r²SCAN predicts that Na₃Th₂PuN₆ (C2/m) has a Pu 5f orbital occupancy per atom of 5.0, a band center ε_5f − E_VBM of occupied Pu states of -1.56 eV, a N 2p orbital occupancy per atom of 3.9 and a band center ε_2p − E_VBM of occupied N states of -1.92 eV.

r²SCAN gives Mg₄Ag (I4/mmm) a hyperbolic spectral bandwidth Δ(ħω) of 0.00 eV and a mean imaginary dielectric constant ε₂ due to interband transitions at wavelengths of 800 to 2500 nm of 54.

r²SCAN+rVV10 predicts that Ag2BiCl5 (C2/c) has a convex hull distance ΔE_hull of 24 meV per atom, a cohesive energy (E_coh) of 2.86 eV per atom, a mass per unit volume of 4.86 g cm⁻³ and a heat of formation with spin-orbit effects included of -0.872 eV per atom.

r²SCAN gives Sr3Ir4Zn4 (I-43m) an enthalpy of formation of -0.38 eV per atom.

r²SCAN gives RbTl2ScF6 (P21/c) a hole band mass in a direction inclined at 17° to [100] of 9.4 mₑ, a m*h,b of 12 mₑ and a valence-band hole effective mass at an angle of 17° to the reciprocal axis c* of 17 mₑ.

r²SCAN+rVV10 predicts that TlAg2CaCl8 (P2/m) has a band center ε_3p − E_VBM of occupied Cl states of -2.40 eV.

r²SCAN gives Pt₃Se₄ (Fd3̄m) a Pt 5d orbital occupancy per atom of 8.7, an occupied Pt 5d band center relative to the Fermi level of -3.96 eV, a Se 4p orbital occupancy per atom of 4.3 and an occupied Se 4p band center relative to the Fermi level of -4.72 eV.

r²SCAN predicts that La₄Cu₃In (Pmm2) has a hyperbolic spectral bandwidth Δ(ħω) of 0.00 eV and a mean imaginary dielectric constant ε₂ due to interband transitions at wavelengths of 800 to 2500 nm of 41.